Computed values

the study of a defect (r2SCAN, against HSE06's band edges) run on ordered CuAlTe0.5S1.5 [C2, monoclinic], O interstitial (O_i) finished: defect formation energy (DFE) with EF at the center of the band gap, under defect-favoring growth conditions = 2.41 eV, energy to form the interstitial from its elemental reservoir at a mid-gap Fermi level = -2.09 eV